{"formula": "Ir2Ta", "sg": "Cmcm, No. 63", "xc": "r2SCAN meta-GGA", "V/N [Å^3/atom]": 15}
{"formula": "S2ScTl", "sg": "P63/mmc, No. 194", "xc": "HSE06 hybrid DFT", "V/N [Å^3/atom]": 24}